Task: estimate the r2SCAN result for Mn solute atom at the [0001]-tilt Σ7 (21-30) symmetric GB in hexagonal close-packed Ru (0.61 nm² per solute atom) (remark: not checked against measurements; the host has moments that may be an artifact).
Answer: free-surface segregation energy, ΔE_seg^FS, relative to substitutional solute in bulk Ru, with the solute where cleavage leaves it (negative = segregation favored) -1.00 eV

Task: estimate the r2SCAN result for W at the coincidence boundary between Ru (0001) and WC-prototype TaN (0001) terminated by N (one impurity atom per 1.01 nm², near-coincidence match of 16:13 surface cells, in-plane rotation 13.9°, misfit accommodated by straining TaN 2.2% and 2.2%) (remark: not checked against measurements; an idealized interface, with no sites tried inside the TaN; may not be fully relaxed; the fracture surfaces are metastable).
Answer: solute segregation energy to the free Ru fracture surface relative to a substitutional site in bulk Ru (negative if bound) -0.43 eV

Task: estimate the r2SCAN result for P at the coincidence interface of Ru(0001) with N-terminated TiN(111) (one solute atom per 1.01 nm², matched at 16:13 surface cells, rotated by 13.9°, TiN strained by 0.3% and 0.3%) (remark: not checked against measurements; an idealized interface, with no sites tried inside the TiN).
Answer: solute segregation energy to the free Ru fracture surface relative to a substitutional site in bulk Ru (negative if bound) -2.60 eV